[r²SCAN+rVV10] CrRh8 [I4/mmm, #139]: density of states N(E) averaged over approximately EF ± 0.2 eV = 0.950 states/eV per atom
[GGA-PBEsol] Cs2TlSb [Imm2], (100) surface, 13.8 Å film: IP = 2.2 eV
[HSE06] AgCrTe2 [R-3m, #166], (11-20) slab, 3.9 Å film (remark: doubtful): density of states N(E) averaged over approximately EF ± 0.2 eV = 0.232 states/eV per atom
[PET-OMat-S (machine-learned potential)] NiAg2Cu2Al5 [Cm, #8]: average volume per atom = 15 A^3/atom
[HSE12s] In3GaN4 [R-3m, #166], neutral antisite gallium on the indium sublattice (Ga(In)) (site 2 of 2), 32-atom cell: calculated widest DOS gap near the Fermi level EF = 1.191 eV, calculated energy gap between occupied and unoccupied states = 1.191 eV
[MACE-MPA-0 (machine-learned potential)] Co6NiAgCu4 [Cm, #8]: formation energy from the elements = 0.2 eV/atom
[TM] Hf2TaSe3Te3 [P3m1, #156], neutral selenium-site vacancy (V(Se)) (site 2 of 3), 36-atom cell: density of states N(E) averaged over approximately EF ± 0.4 eV = 0.477 states/eV per atom
[GGA-PBEsol] Y6CoSn2 [P31m, #157] (remark: doubtful: the average over energy may be far from the value at the Fermi level itself, and can even change the other way): density of states N(E) averaged over approximately EF ± 0.4 eV = 1.242 states/eV per atom
[MACE-MPA-0 (machine-learned potential)] Mo2V2S7Se [P3m1, #156], chromium atom occupying a molybdenum lattice site (Cr(Mo)) (site 1 of 2), 1 in 6 (remark: doubtful: it includes the strain energy of another functional's geometry): ΔE_sub = 1.2 eV
[GGA-PBEsol] CdHg4Se4Te [I-4m2, #119]: bulk modulus = 50 GPa
[vdW-DF3-opt2] MgHf4S8 [C2/m, #12], neutral sulfur-site vacancy (V(S)) (site 1 of 3), 26-atom cell: density of states N(E) averaged over approximately EF ± 0.4 eV = 0.414 states/eV per atom
[r²SCAN] ScCo2ZnGe2 [P-3m1, #164], magnesium atom occupying a zinc lattice site (Mg(Zn)), 1 in 6: lattice parameter a = 3.983 Å, c-axis lattice parameter = 6.277 Å, average nearest-neighbor distance at the 14-coordinate dopant site = 2.705 Å, volumetric strain based on volume per atom = 0.600 %
[HSE06] IrIn2 [I4/mcm, #140] (remark: doubtful: it includes the strain energy of another functional's geometry): formation energy from the elements = -0.3 eV/atom
[HSE06] ZnAl [P4/mmm, #123]: density of states N(E) averaged over approximately EF ± 0.4 eV = 0.291 states/eV per atom
[SevenNet-l3i5 (machine-learned potential)] Fe4PdNi7 [P-1], neutral Pd-on-Fe antisite (next to 3 Fe, 8 Ni and 1 Pd), 24-atom cell, from the pure elements: E_f = 0.4 eV
[GGA-PBEsol] Pd3Cu2 [I4/mmm]: density of states N(E) averaged over approximately EF ± 0.4 eV = 1.131 states/eV per atom, Voigt–Reuss–Hill shear modulus = 57.11 GPa, modulus of elasticity (Hill average) = 155.7 GPa, Poisson's ratio νH in the Hill approximation = 0.363, longitudinal sound velocity vl (polycrystalline) = 4.889 km s⁻¹, transverse acoustic velocity vT in polycrystalline form = 2.266 km s⁻¹